DFT results

4H-ZnS; HSE06+BSE; index of refraction n at a wavelength of 589 nm accounting for electron-hole attraction 2.562; vs measured: ZnS (phase not stated): refractive index = 2.37 (bulk value)
Pd5Zr (space group Cmmm); mBEEF; density of states N(E) averaged over approximately E_F ± 0.2 eV 0.413 states/eV per atom
Mg2HfZrPt4 (space group P4/mmm); SCAN (remark: doubtful: it includes the strain energy of another functional's geometry); ΔE_f -1.20 eV per atom
RuZr2Ge (space group P21/m), in the Zr2CoGe lattice; AM05; density of states N(E) averaged over approximately E_F ± 0.2 eV 0.679 states/eV per atom
Lu2Sc2S4BrCl3 (space group Fmm2); SCAN+rVV10 (remark: doubtful); reciprocal of the direction-averaged inverse hole effective mass 0.668 m0
RuWVTa (space group P4mm), -4.5% [110] uniaxial strain, lateral dimensions fixed; r2SCAN; mean nearest-neighbor separation 2.585 Å; minimum distance from W to its nearest neighbors 2.552 Å; d_max from W to its first coordination shell 3.276 Å
KSbTe2 (space group C2/c); PET-MAD-S 1.6 (machine-learned potential) (remark: without LO-TO splitting); highest phonon wavenumber at q = 0 (without LO–TO splitting) 165 cm⁻¹
CuIr2Sc4 (space group R-3m); r2SCAN+SOC; ΔE_f -0.80 eV per atom
Cu2Pd3V (space group P4/mmm); HSE06; ΔE_f -0.22 eV per atom
Ti3S2Se4 (space group P-3m1); rVV10 (remark: without LO-TO splitting); highest phonon wavenumber at q = 0 (without LO–TO splitting) 344 cm⁻¹
GaInSe2 (space group C2/c); r2SCAN; volume 27.2 Å3/atom
SnSiO4 (space group I-4); r2SCAN; computed E_g 3.95 eV
La2Rh3Ni (space group R-3m); MACE-MPA-0 (machine-learned potential) (remark: without LO-TO splitting); highest phonon wavenumber at q = 0 (without LO–TO splitting) 216 cm⁻¹
antiperovskite La3InN (space group Pm-3m); PBEsol; density of states N(E) averaged over approximately E_F ± 0.4 eV 0.579 states/eV per atom; frequency of the highest optical mode at Γ in the computed cell 341.8 cm⁻¹
CoZr2Si2 (space group C2/m), +1.6% [010] uniaxial strain, lateral dimensions fixed; r2SCAN+rVV10; density of states N(E) averaged over approximately E_F ± 0.2 eV 0.671 states/eV per atom; E(ε) − E(0) 3.359 meV per atom; uniaxial tensile stress (negative in compression) 4.210 GPa
MoNbN2 (space group Pmc21); PBEsol; volume 10.3 Å3/atom